Simulation summary

formula	space group	functional	result
Ba₇Nb₄O₂₁Ta₂	R3̄m, rhombohedral	HSE	sizes of the largest moments within atomic spheres (Nb) 0.44 μB
Na₂Cu₂Si₄O₁₁·2H₂O	P1̄, triclinic	HSE	sizes of the largest moments within atomic spheres (Cu) 0.77 μB
F₄MnSb	I4₁/amd, tetragonal	HSE	sizes of the largest moments within atomic spheres (Mn) 4.09 μB; sizes of the largest moments within atomic spheres (Sb) 0.12 μB
Ba2Rh3IrSb4	P-4m2	HSE	sizes of the largest moments within atomic spheres (Rh) 0.52 μB; sizes of the largest moments within atomic spheres (Ir) 0.41 μB
Ba3VS5	Pnma	HSE	sizes of the largest moments within atomic spheres (V) 0.87 μB
Ca₇Mn₆O₂₂SrTi₂	P1, triclinic	HSE	sizes of the largest moments within atomic spheres (Mn) 3.27 μB
LiMn2O4	C2/m	HSE	sizes of the largest moments within atomic spheres (Mn) 3.35 μB
Cs2NiAtO6	C2/m	HSE	sizes of the largest moments within atomic spheres (Ni) 0.89 μB; sizes of the largest moments within atomic spheres (O) 0.10 μB
Cl₄F₂Rb₂W	C2/m, monoclinic	HSE	sizes of the largest moments within atomic spheres (W) 0.85 μB
Ag₆F₁₂Rh	R3̄, rhombohedral	HSE	sizes of the largest moments within atomic spheres (Ag) 0.30 μB; sizes of the largest moments within atomic spheres (F) 0.12 μB; sizes of the largest moments within atomic spheres (Rh) 0.12 μB
CrRhO4	Cmmm	HSE	sizes of the largest moments within atomic spheres (Cr) 1.95 μB; sizes of the largest moments within atomic spheres (Rh) 0.51 μB; sizes of the largest moments within atomic spheres (O) 0.20 μB
C14H18N2Ni2O14	P-1	HSE	sizes of the largest moments within atomic spheres (Ni) 1.71 μB
F₁₁MnNaPb₂	C2/m, monoclinic	HSE	sizes of the largest moments within atomic spheres (Mn) 4.18 μB
Bi₂F₆O₂	P2₁/c, monoclinic	HSE	sizes of the largest moments within atomic spheres (O) 0.56 μB
AuN₃Y₄	P6₃/mmc, hexagonal	HSE	sizes of the largest moments within atomic spheres (Au) 0.11 μB
rhombohedral CoLa₂MnO₆	-	HSE	sizes of the largest moments within atomic spheres (Mn) 2.75 μB; sizes of the largest moments within atomic spheres (Co) 2.55 μB
CuF₂ITl	P2₁/m, monoclinic	HSE	sizes of the largest moments within atomic spheres (Cu) 0.68 μB; sizes of the largest moments within atomic spheres (I) 0.13 μB
Mn₅O₁₂V	C2/m, monoclinic	HSE	sizes of the largest moments within atomic spheres (Mn) 2.71 μB; sizes of the largest moments within atomic spheres (V) 0.81 μB
MnP2O6	C2/c	HSE	sizes of the largest moments within atomic spheres (Mn) 4.25 μB
CoNbO₅Sr	C2/c, monoclinic	HSE	sizes of the largest moments within atomic spheres (Co) 2.92 μB; sizes of the largest moments within atomic spheres (O) 0.17 μB
BrCuIO₂Pb₂	Cm, monoclinic	HSE	sizes of the largest moments within atomic spheres (Cu) 0.65 μB
BiO₅Ru	P1, triclinic	HSE	sizes of the largest moments within atomic spheres (Ru) 0.51 μB; sizes of the largest moments within atomic spheres (O) 0.13 μB
F₆K₂Ta	P4₂/mnm, tetragonal	HSE	sizes of the largest moments within atomic spheres (Ta) 0.42 μB
Ag₃Cl₈Cr	C222, orthorhombic	HSE	sizes of the largest moments within atomic spheres (Cr) 2.75 μB; sizes of the largest moments within atomic spheres (Ag) 0.41 μB; sizes of the largest moments within atomic spheres (Cl) 0.15 μB